At the r²SCAN+rVV10 level, a shorted capacitor of wurtzite ZnO (0001) between Ta(110) electrodes (8 cation planes thick, bcc Ta strained to fit the film, single domain) (remark: not checked against measurements; an electrode reconstructed; an interface reacted) shows a mid-film ε⊥ (vs. bulk clamped to the film's in-plane lattice) of 0.4 %.